Simulation summary

LiBaAs [P63/mmc] / evGW0@r2SCAN / calculated lowest direct band-gap energy E_dir: 1.630 eV
Ba2InO3Cl [P4/nmm] / evGW0@r2SCAN / calculated lowest direct band-gap energy E_dir: 4.384 eV
trigonal SrMg2As2 [P-3m1], fixed SrMg2P2 cell / r2SCAN / calculated lowest direct band-gap energy E_dir: 2.570 eV
Li2MgGeTe4 [I-4], -1% biaxial strain in the (001) plane / PBEsol / calculated lowest direct band-gap energy E_dir: 1.316 eV
GaAlB2P4 [Amm2] / rSCAN / calculated lowest direct band-gap energy E_dir: 0.969 eV
orthorhombic Ca3PCl3 [Cmmm] / HSE06 / calculated lowest direct band-gap energy E_dir: 2.802 eV
orthorhombic Cd2SSe [Pmn21] / HSE06 / calculated lowest direct band-gap energy E_dir: 1.725 eV
HfPb2GeO8 [Imm2] / HSE06 / calculated lowest direct band-gap energy E_dir: 1.773 eV
trigonal GaB2As3 [P3m1] / HSE12 / calculated lowest direct band-gap energy E_dir: 1.522 eV
monoclinic Bi2Te2O7 [C2/m], uniaxial strain ∥ [100]: +2%, transverse dimensions constant / DSH / calculated lowest direct band-gap energy E_dir: 5.030 eV
TiSi2C3 [P3m1], at 10 GPa / M06-2X / calculated lowest direct band-gap energy E_dir: 4.135 eV
tetragonal Mg2Hg2ZnS5 [I-4m2] / PBE0 / calculated lowest direct band-gap energy E_dir: 2.765 eV